Simulation summary

Calculations on SrYCuS₃ (space group Pnma) (at 600 K) with r2SCAN meta-GGA yield a median MFP of heat-carrying phonons of 8.8 nm, a median group velocity vg of the heat carriers of 2.3 km/s and a median phonon lifetime (heat-carrying modes) of 4.0 ps. Calculations on otavite (CdCO3) (space group R-3c) with r2SCAN meta-GGA yield an rms atomic displacement of cadmium per Cartesian direction at 298 K of 0.089 Å, an rms atomic displacement of carbon per Cartesian direction at 298 K of 0.087 Å and an rms atomic displacement of oxygen per Cartesian direction at 298 K of 0.107 Å.